Q: What does r2SCAN+rVV10 give for PtBa2Se (space group P4/mmm)?
A: The conduction-band density-of-states effective mass is 1.1 mₑ, the Nc at 300 K is 3e+19 cm^-3, the spacing of the two lowest CBs is 0.67 eV, the effective hole mass is 0.41 mₑ, the DOS effective mass m*_DOS (holes) is 0.66 mₑ and the NV (300 K) is 1.3e+19 cm^-3.